DFT results

PBE+D3(BJ) gives Sb2Se2Te (R-3m) (-1% uniaxial strain along [1-100]) a unit-cell parameter a of 4.082 Å, a unit-cell parameter c of 28.69 Å, a D_calc of 6.328 g/cc, a nearest-neighbor distance averaged over all atoms of 2.872 Å, a minimum first-shell distance around Te of 3.130 Å and a longest Te bond length in the first coordination shell of 3.130 Å. In experiments on unstrained Sb2Se2Te (tetradymite type, R-3m), a = 4.105 Å.

PBE predicts that Nd2Fe3Ni9As7 (P-6) has a unit-cell parameter a of 9.415 Å and a unit-cell parameter c of 3.896 Å.

PBEsol predicts that Sb2S (Cmce) (at 2 GPa) has a unit-cell parameter a of 3.794 Å, a b lattice parameter of 13.52 Å, a unit-cell parameter c of 11.06 Å, a D_calc of 6.450 g/cc, a nearest-neighbor distance averaged over all atoms of 2.647 Å and a minimum first-shell distance around Sb of 2.512 Å.

PBE+D3(BJ) predicts that Bi3SbTe6 (R3m) has a unit-cell parameter a of 4.358 Å, a unit-cell parameter c of 60.31 Å, a D_calc of 7.603 g/cc, a nearest-neighbor distance averaged over all atoms of 3.084 Å, a minimum first-shell distance around Te of 3.019 Å and a longest Te bond length in the first coordination shell of 3.239 Å.

PBEsol gives Nb2Ta2As4SbP3 (Cm) (-1.5% biaxial strain in the (010) plane) a unit-cell parameter a of 9.129 Å, a b lattice parameter of 3.383 Å, a unit-cell parameter c of 13.45 Å, a D_calc of 8.565 g/cc, a nearest-neighbor distance averaged over all atoms of 2.544 Å and a minimum first-shell distance around Sb of 2.485 Å.

PBEsol predicts that ZnHgTe2 (R3m) (+1% biaxial strain in the (0001) plane) has a unit-cell parameter a of 4.492 Å, a unit-cell parameter c of 21.69 Å, a D_calc of 6.851 g/cc, a nearest-neighbor distance averaged over all atoms of 2.688 Å, a minimum first-shell distance around Hg of 2.794 Å and a longest Hg bond length in the first coordination shell of 2.804 Å.

r2SCAN gives MoWO6 (P4/mmm) (at 5 GPa) a unit-cell parameter a of 3.776 Å, a unit-cell parameter c of 7.552 Å, a D_calc of 5.795 g/cc, a nearest-neighbor distance averaged over all atoms of 1.886 Å, a minimum first-shell distance around W of 1.888 Å and a longest W bond length in the first coordination shell of 1.893 Å.

PBEsol predicts that Zn5Mg3S4Se4 (Pm) (+0.75% uniaxial strain along [010]) has a unit-cell parameter a of 9.429 Å, a b lattice parameter of 3.983 Å, a unit-cell parameter c of 9.429 Å, a D_calc of 3.962 g/cc, a nearest-neighbor distance averaged over all atoms of 2.387 Å and a minimum first-shell distance around Se of 2.425 Å.